Computed values

r2SCAN gives GaAlAs<sub>2</sub> (P-4m2) containing 1.4×10²¹ Mg atoms/cm³ in place of 12.5% of the Ga atoms (neutral dopants arranged periodically in an ordered alloy, fixed undoped r2SCAN cell, without spin-orbit interaction) (remark: not checked against measurements) an E<sub>F</sub> depth below E<sub>V</sub> (undoped host in the RBA, same hole density p) of 0.287 eV and a rigid-band density of states at the Fermi level of the undoped host at the same hole concentration of 7.6e+21 per eV per cm³.
r2SCAN predicts that heavily Be-doped GaAlAs<sub>2</sub> (P-4m2) with 6.25% substitution on the Ga sublattice (6.8×10²⁰ cm⁻³) (neutral dopants arranged periodically in an ordered alloy, fixed undoped r2SCAN cell, without spin-orbit interaction) (remark: not checked against measurements) has a Fermi level position below the valence band maximum of the undoped host at the same hole concentration with a jellium background of 0.185 eV.
r2SCAN gives GaAs (F-43m) at a substitutional Mn doping level of 6.9×10²⁰ cm⁻³ (Ga-site dopant fraction x = 3.12%) (regular array of uncharged dopant atoms, r2SCAN-optimized cell of the undoped host, site point group -43m, spin-orbit effects omitted) (remark: not checked against measurements) an E<sub>F</sub> depth below E<sub>V</sub> (undoped host in the RBA, same hole density p) of 0.225 eV and a rigid-band density of states at the Fermi level of the undoped host at the same hole concentration of 4.7e+21 per eV per cm³.
LAK on r²SCAN+rVV10 geometries gives HfS2 (P-3m1) with N on 5.56% of the S sites (1.7×10²¹ cm⁻³) (bulk layered crystal, periodic array of neutral dopants, at the undoped r2SCAN+rVV10 lattice, no spin-orbit coupling) (remark: not checked against measurements) a depth of the Fermi level below the VBM of 0.237 eV and an E<sub>C</sub> − E<sub>F</sub> of 2.117 eV.
HSE06 on r²SCAN geometries predicts that SiGe (F-43m) at a substitutional Zn doping level of 7.3×10²⁰ cm⁻³ (Ge-site dopant fraction x = 3.12%) (neutral dopants arranged periodically in an ordered alloy, fixed undoped r2SCAN cell, without spin-orbit interaction) (remark: not checked against measurements; the band is ill-defined at some k-points; the Fermi level is uncertain) has a depth of the Fermi level below the VBM of 0.412 eV and an E<sub>C</sub> − E<sub>F</sub> of 1.285 eV.
HSE06 on r²SCAN+rVV10 geometries predicts that γ-InSe (R3m) with As on 6.25% of the Se sites (1.1×10²¹ cm⁻³) (bulk layered crystal, periodic array of neutral dopants, site beside 3 In (in its layer's lower half, along z), at the undoped r2SCAN+rVV10 lattice, site symmetry 3m, no spin-orbit coupling) (remark: not checked against measurements; another form is close in energy, and other methods may prefer it) has a depth of the Fermi level below the VBM of 0.341 eV and an E<sub>C</sub> − E<sub>F</sub> of 1.228 eV.
HSE06 on r²SCAN geometries gives heavily Cd-doped Si<sub>3</sub>Ge (P-4m2) with 2.08% substitution on the Si sublattice (7.5×10²⁰ cm⁻³) (chemically ordered alloy, neutral supercell dopants, site coordinated by 2 Si + 2 Ge, host r2SCAN lattice constants, mm2 site symmetry, SOC neglected) (remark: not checked against measurements; another form is close in energy, and other methods may prefer it) an E<sub>F</sub> depth below E<sub>V</sub> (undoped host in the RBA, same hole density p) of 0.423 eV and a rigid-band density of states at the Fermi level of the undoped host at the same hole concentration of 5.9e+21 per eV per cm³.
LAK on r²SCAN geometries gives InSb (F-43m) with Ge on 3.12% of the Sb sites (4.5×10²⁰ cm⁻³) (periodic array of neutral dopants, at the undoped r2SCAN+rVV10 lattice, no spin-orbit coupling) (remark: not checked against measurements) an E<sub>F</sub> depth below E<sub>V</sub> (undoped host in the RBA, same hole density p) of 0.198 eV and a rigid-band density of states at the Fermi level of the undoped host at the same hole concentration of 3.6e+21 per eV per cm³.
LAK on r²SCAN geometries gives SiGe (F-43m) with Tl on 1.56% of the Si sites (3.7×10²⁰ cm⁻³) (ordered alloy, periodic array of neutral dopants, at the undoped r2SCAN lattice, no spin-orbit coupling) (remark: not checked against measurements) an E<sub>F</sub> depth below E<sub>V</sub> (undoped host in the RBA, same hole density p) of 0.187 eV and a rigid-band density of states at the Fermi level of the undoped host at the same hole concentration of 3.1e+21 per eV per cm³.
TASK on r²SCAN geometries gives crystalline ZnTe (F-43m) containing 6.25 Na_Zn impurities per hundred Zn sites (1.1×10²¹ cm⁻³) (periodic dopant array, charge state q = 0, cell fixed to the undoped r2SCAN+rVV10 lattice, no SOC) (remark: not checked against measurements) a Fermi level position below the valence band maximum of the undoped host at the same hole concentration with a jellium background of 0.257 eV.
TASK on r²SCAN geometries predicts that ZnTe (F-43m) with Li on 3.12% of the Zn sites (5.6×10²⁰ cm⁻³) (periodic array of neutral dopants, at the undoped r2SCAN+rVV10 lattice, no spin-orbit coupling) (remark: not checked against measurements) has a depth of the Fermi level below the VBM of 0.158 eV and an E<sub>C</sub> − E<sub>F</sub> of 2.812 eV.
TASK on r²SCAN geometries predicts that AlSb (F-43m) with Mg on 3.12% of the Al sites (5.4×10²⁰ cm⁻³) (periodic array of neutral dopants, at the undoped r2SCAN+rVV10 lattice, no spin-orbit coupling) (remark: not checked against measurements) has a depth of the Fermi level below the VBM of 0.166 eV and an E<sub>C</sub> − E<sub>F</sub> of 2.227 eV.
TASK on r²SCAN geometries gives heavily Zn-doped InAlP<sub>2</sub> (P-4m2) with 3.12% substitution on the In sublattice (3.4×10²⁰ cm⁻³) (neutral dopants arranged periodically in an ordered alloy, fixed undoped r2SCAN cell, without spin-orbit interaction) (remark: not checked against measurements) a Fermi level position below the valence band maximum of the undoped host at the same hole concentration with a jellium background of 0.155 eV.
r2SCAN gives heavily Mg-doped GaAlAs<sub>2</sub> (P-4m2) with 3.12% substitution on the Al sublattice (3.4×10²⁰ cm⁻³) (neutral dopants arranged periodically in an ordered alloy, fixed undoped r2SCAN cell, without spin-orbit interaction) (remark: not checked against measurements) a depth of the Fermi level below the VBM of 0.115 eV and an E<sub>C</sub> − E<sub>F</sub> of 1.533 eV.
LAK on r²SCAN+rVV10 geometries predicts that antimony-doped 2H-WSe<sub>2</sub> (P63/mmc) at a doping level of 3.2×10²⁰ atoms/cm³ (1% Se-site substitution) (neutral dopants periodically arranged in the layered bulk, cell fixed to the undoped r2SCAN+rVV10 one, spin-orbit interaction omitted) (remark: not checked against measurements; the sampled k-points may miss some valleys) has a Fermi level position below the valence band maximum of the undoped host at the same hole concentration with a jellium background of 0.207 eV.
r2SCAN gives crystalline SiGe (F-43m) containing 6.25 Be_Ge impurities per hundred Ge sites (1.5×10²¹ cm⁻³) (neutral dopants arranged periodically in an ordered alloy, fixed undoped r2SCAN cell, without spin-orbit interaction) (remark: not checked against measurements) a Fermi level position below the valence band maximum of the undoped host at the same hole concentration with a jellium background of 0.668 eV.